Calculated properties

With PBEsol on HSE06 geometries, we obtain for interstitial Au in 4H-SiC (P63mc) (4H polytype, charge +2, spin 1/2, about Cs symmetry, nucleus: C with 4 Si at 1.88 to 1.89 Å, 2.86 Å from the atom with the most spin) an isotropic ¹³C hyperfine coupling a of 9.55 MHz, an axial ¹³C hyperfine coupling b (A∥ = a + 2b) of 3.90 MHz and a net spin on the atom (in its Voronoi cell) of 0.037 electrons.

With PBEsol on HSE06 geometries, we obtain for Mn on C's site in C (Fd-3m) (charge 0, spin 1/2, about D2d symmetry, nucleus: C with 4 C at 1.51 to 1.55 Å, 2.55 Å from the atom with the most spin, mean of 4 alike) an isotropic ¹³C hyperfine coupling a of 27.0 MHz, an axial ¹³C hyperfine coupling b (A∥ = a + 2b) of 2.55 MHz and a net spin on the atom (in its Voronoi cell) of 0.016 electrons.